## O7 P2 Zr1 (No. 58)
r2SCAN results
valence-band separation E_v1 − E_v2: 0.00 eV

## C26H30N4S4 (No. 2)
HSE06 results
calculated lowest direct bandgap: 2.60 eV
calculated E_g^SOC: 2.60 eV

## C10H20I2N2O2Si2 (P21/c)
r2SCAN+rVV10 results
distance between the nearest hydrogen and carbon atoms: 1.09 Å
distance between the nearest carbon and oxygen atoms: 1.28 Å
distance between the nearest nitrogen and carbon atoms: 1.31 Å
distance between the nearest silicon and carbon atoms: 1.86 Å
distance between the nearest hydrogen and iodine atoms: 2.95 Å

## Ba-Ag-Au-In compound Ba2AgAu4In3 (No. 115)
r2SCAN results
atomic volume: 26 Å³/atom